1. BaScP (space group P4/nmm, no. 129): DFT (LDA) density of states N(E) averaged over approximately E<sub>F</sub> ± 0.2 eV 1.055 states/eV per atom
2. HoPd2Si2 (space group I4/mmm): SCAN+rVV10 density of states N(E) averaged over approximately E<sub>F</sub> ± 0.2 eV 0.621 states/eV per atom, DOS spin polarization near E<sub>F</sub> -26.51 %, largest atomic spin magnetic moment 3.931 μB [experiment: ordered moment = 7.7 μB (for Ho)]
3. AlTaS4 (space group P2/m): HSE06+D3(BJ) calculated energy band gap 0.56 eV
4. Sc2Ti2Ge2N (space group I4/mmm), (100) surface, 8.0 Å film: hybrid DFT (HSE06) calculated energy band gap 0.00 eV
5. ordered CdS<sub>0.875</sub>Se<sub>0.125</sub> (space group Pmm2, no. 25), neutral antisite S on the Cd sublattice (site 5 of 6), 32-site supercell: mBEEF calculated maximum gap around the Fermi energy 1.283 eV, calculated highest occupied to lowest unoccupied eigenvalue gap 1.283 eV
6. CaWO<sub>4</sub> (space group C2/c, no. 15), Hf-for-Ca substitution, 1 out of 4: B1WC (remark: doubtful: the moment doesn't fit the electron count, so bands are partly filled on this k-mesh) calculated maximum gap around the Fermi energy 3.137 eV, calculated highest occupied to lowest unoccupied eigenvalue gap 0.000 eV, total spin magnetic moment of the cell 1.5 μB, largest atomic spin magnetic moment 0.759 μB
7. benitoite-type BaSi<sub>4</sub>O<sub>9</sub>: DFT (r2SCAN) lattice parameter a 6.511 Å, unit-cell parameter c 9.376 Å
8. TiRh<sub>2</sub> (space group Pnma, no. 62): DFT (LDA) (remark: doubtful: it includes the strain energy of another functional's geometry) E<sub>form</sub> -0.74 eV per atom
9. SnHgSe<sub>2</sub> (space group R3m, no. 160), two-dimensional structure, 2-layer: rev-vdW-DF2 (remark: doubtful: the gap is so narrow that the bands may be crossed or inverted) calculated smallest valence-to-conduction band gap at the same k-point 0.233 eV
10. Sc<sub>6</sub>Ga<sub>2</sub>O (space group Fm-3m, no. 225), neutral interstitial N atom, 36-site supercell: DFT-PBEsol density of states N(E) averaged over approximately E<sub>F</sub> ± 0.4 eV 0.849 states/eV per atom
11. ZrTe (space group P-6m2), Se substituting for Te, 1 in 18: SOGGA11 (remark: doubtful: it includes the strain energy of another functional's geometry) ΔE<sub>sub</sub> -0.36 eV
12. Ba2SrPbSe4 (space group P2/m), neutral Se vacancy (next to 3 Ba, 2 Pb and 1 Sr), 32-atom cell: RS-DDH calculated highest occupied to lowest unoccupied eigenvalue gap 1.553 eV